Calculated properties

1. FeNiAs₄(112̄0) slab [R3̄m, #166], t_film = 8.2 Å: rSCAN (remark: doubtful: it includes the strain energy of another functional's geometry) surface energy σ 0.56 J m⁻²
2. Ti₃Pb(0001) slab [P6₃/mmc, #194], t_film = 9.5 Å: r2SCAN+rVV10 D(E) averaged from about 0.2 eV below to about 0.2 eV above EF 1.429 states/eV per atom
3. theta-Al₂O₃(110) slab [C2/m, #12], t_film = 8.6 Å: PBE+D3(BJ) E_vac − E_VBM 6.43 eV
4. Mg₈As₄BrCl₃ [R3̄m, #166]: r2SCAN meta-GGA (remark: doubtful: it includes the strain energy of another functional's geometry) formation energy per atom -1.12 eV/atom